Calculated properties

Calculations on an isolated Mo adatom at an Zn-alloyed close-packed step edge on Mo(110) (Zn in alternate edge sites) with transition-state theory on PBEsol with r²SCAN+rVV10's prefactor (remark: the same calculation in r2SCAN+rVV10 missed its lab check on barriers; the adatom is metastable, as it's lower once it enters or rearranges the surface; the added element's arrangement is assumed) yield a terrace hopping rate per path at 25 °C of 61 s⁻¹, a terrace hopping rate per path at 100 °C of 7900 s⁻¹, a terrace hopping rate per path at 250 °C of 2e+06 s⁻¹ and a terrace hopping rate per path at 400 °C of 4.3e+07 s⁻¹.
Calculations on the gas-phase reaction PH2I → PH + HI with CCSD(T)//PBE0-D3(BJ) (remark: not checked against measurements) yield a ΔH<sub>rxn</sub> at 298 K of 229.9 kJ mol⁻¹.
With r²SCAN+rVV10, we obtain for the etch step (*O)3Si(OH) + HF(g) + HF(g) → (*O)3SiF + HF(g) + H2O(g) (HF replacing OH, with a second HF as the proton's relay) on amorphous SiO2 with 1.4 free OH per nm² (at the Si that starts bonded to O at 1.62, O at 1.63, O at 1.65 and O at 1.66 Å, whose 1.62 Å bond breaks, 1.45 nm² cell) (remark: one patch of a glass that a learned potential made; one site of one small amorphous model; the surface is metastable, as it has a lower form) a highest occupied level of the slab relative to the vacuum level before reaction of -8.00 eV, a vacuum-aligned LUMO level of the starting slab of -2.22 eV, a top of the slab's occupied states relative to vacuum at the end of the step, with any evolved gas removed of -8.06 eV and a lowest unoccupied energy level of the slab relative to vacuum after the reaction step and removal of any gaseous product of -2.30 eV.
Calculations on an isolated pair of neutral Al and Ta atoms (lowest electronic state found, relative to the separate atoms) with scalar-relativistic CCSD(T) (remark: not checked against measurements) yield an E<sub>int</sub> at R = 0.8 Å of 271.3 eV.